DFT results

r²SCAN gives half-Heusler CoHfSb [F-43m] a density of 10.89 g/cm³, an energy above competing phases of -258 meV/atom and a cohesive energy of 5.24 eV/atom.
Experiment gives MnI2 (CdI2 type, P-3m1) a cohesive energy of 175 kcal/mol. Experiment gives MnI2 (hexagonal, P-3m1) a density of 5.04 g/cm³ (298 K). r²SCAN+rVV10 predicts that MnI2 [P42/nmc] has a density of 4.50 g/cm³, an energy above competing phases of 44 meV/atom and a cohesive energy of 2.89 eV/atom.
r²SCAN gives IrTi3N [Pm-3m] a density of 8.64 g/cm³, an energy above competing phases of 48 meV/atom, a cohesive energy of 6.41 eV/atom and a states at Fermi level of 0.59 per eV per atom.
r²SCAN predicts that BiRbS2 [R-3m] has a density of 5.16 g/cm³, an energy above competing phases of -59 meV/atom and a cohesive energy of 3.14 eV/atom.
r²SCAN gives Ga5Zn5Ba6Si2 [P-6m2] a density of 5.13 g/cm³, an energy above competing phases of 49 meV/atom, a cohesive energy of 2.81 eV/atom and a states at Fermi level of 0.65 per eV per atom.
r²SCAN predicts that BiNi2Lu5 [I4/mcm] has a density of 10.83 g/cm³, an energy above competing phases of -10 meV/atom, a cohesive energy of 4.63 eV/atom and a states at Fermi level of 0.90 per eV per atom.
r²SCAN gives LaRh3 [R-3m] a density of 10.28 g/cm³, an energy above competing phases of -1 meV/atom, a cohesive energy of 5.61 eV/atom and a states at Fermi level of 0.99 per eV per atom.
r²SCAN predicts that FeMn5Si2 [P4/mmm] has a density of 6.72 g/cm³, a cohesive energy of 3.99 eV/atom and a states at Fermi level of 0.65 per eV per atom.
r²SCAN gives Bi4PbTi3Rb [P6/mmm] a density of 7.57 g/cm³, a cohesive energy of 3.30 eV/atom and a states at Fermi level of 0.59 per eV per atom.
In experiments on In2Au (Fm-3m), the density is 10.3 g/cm³. PBE predicts that In2Au [P2_1/c] has a density of 9.33 g/cm³, an energy above competing phases of 86 meV/atom, a cohesive energy of 2.72 eV/atom and a states at Fermi level of 0.38 per eV per atom.
r²SCAN predicts that Fe2CaS4 [Pmna] has a density of 2.82 g/cm³ and a cohesive energy of 4.36 eV/atom.
In experiments on ZnCuKTe2 (tetragonal, I4/mmm), the density is 5.172 g/cm³ (X-ray density). PBE predicts that ZnCuKTe2 [I-4m2] has a density of 5.02 g/cm³, an energy above competing phases of 36 meV/atom and a cohesive energy of 2.59 eV/atom.
r²SCAN predicts that Fe2BaTe2Se [Amm2] has a density of 5.46 g/cm³ and a cohesive energy of 3.95 eV/atom.
r²SCAN gives VBa2O4 [I4/mmm] a density of 6.09 g/cm³, an energy above competing phases of 24 meV/atom and a cohesive energy of 5.83 eV/atom.
r²SCAN+rVV10 predicts that Ta3S4 [P-3m1] has a density of 9.37 g/cm³, a cohesive energy of 6.22 eV/atom and a states at Fermi level of 0.349 per eV per atom.
r²SCAN predicts that Ga2Hg5Si2Te11 [P1] has a density of 6.30 g/cm³, an energy above competing phases of 48 meV/atom and a cohesive energy of 2.30 eV/atom.
Measurements on Sb (R-3m) find a cohesive energy of 2.7 eV per atom. Measurements on Sb (trigonal, R-3m) find a density of 6.62 g/cm³ (293 K). r²SCAN+rVV10 predicts that Sb [Cmce] has a density of 6.49 g/cm³, an energy above competing phases of 36 meV/atom, a cohesive energy of 2.76 eV/atom and a states at Fermi level of 0.12 per eV per atom.
r²SCAN+rVV10 predicts that AlTlBr4 [Pnna] has a density of 4.64 g/cm³, an energy above competing phases of -63 meV/atom and a cohesive energy of 3.22 eV/atom.
Experiment gives ReTlO4 (phase not stated) a density of 6.89 g/cm³. PBE predicts that ReTlO4 [I4_1/a] has a density of 6.33 g/cm³, an energy above competing phases of -271 meV/atom and a cohesive energy of 5.32 eV/atom.
Measurements on BaTe (Fm-3m) find a density of 5.13 g/cm³ (298 K) and a cohesive energy of 707 kJ/mol (heats of formation). PBE predicts that BaTe [P6_3/mmc] has a density of 4.95 g/cm³, an energy above competing phases of 38 meV/atom and a cohesive energy of 3.93 eV/atom.
r²SCAN+rVV10 gives Fe2TeO6 [P42/mnm] a density of 5.80 g/cm³, an energy above competing phases of -72 meV/atom and a cohesive energy of 4.76 eV/atom.
PBE predicts that NiScP [P-62m] has a density of 5.30 g/cm³, an energy above competing phases of 41 meV/atom, a cohesive energy of 5.30 eV/atom and a states at Fermi level of 0.37 per eV per atom.
r²SCAN+rVV10 predicts that Sn2CsBrCl4 [I4/mcm] has a density of 3.89 g/cm³ and a cohesive energy of 3.27 eV/atom.
r²SCAN predicts that Zr3Y4O12 [P1] has a density of 5.45 g/cm³, an energy above competing phases of 31 meV/atom and a cohesive energy of 7.37 eV/atom.
r²SCAN gives TlPd6Hf [P-6m2] a density of 13.10 g/cm³, a cohesive energy of 4.64 eV/atom and a states at Fermi level of 0.25 per eV per atom.
PBE predicts that HfZnF6 [P-31c] has a density of 5.08 g/cm³, an energy above competing phases of 20 meV/atom and a cohesive energy of 5.02 eV/atom.
As measured, AlLiH4 (P21/c) has a cohesive energy of 1472.7 kJ/mol, or 2.5439 eV per atom (298 K). As measured, AlLiH4 (phase not stated) has a density of 0.917 g/cm³ (298 K, monoclinic). r²SCAN predicts that AlLiH4 [C222_1] has a density of 0.77 g/cm³, an energy above competing phases of 37 meV/atom and a cohesive energy of 2.60 eV/atom.
r²SCAN predicts that Ca3Ba2Na [P6_3/mmc] has a density of 2.24 g/cm³ and a cohesive energy of 1.87 eV/atom.
r²SCAN+U gives Cr3GeO6 [R-3] a density of 4.86 g/cm³ and an energy above competing phases of 20 meV/atom.
r²SCAN gives Hf2GeSi [P-4m2] (no spin) a density of 6.85 g/cm³ and a cohesive energy of 4.96 eV/atom.
PBE gives NiBaSb2 [Cccm] a density of 6.41 g/cm³, an energy above competing phases of 66 meV/atom, a cohesive energy of 3.59 eV/atom and a states at Fermi level of 0.58 per eV per atom.
r²SCAN+U gives NiV2Te2O10 [P-1] a density of 5.35 g/cm³.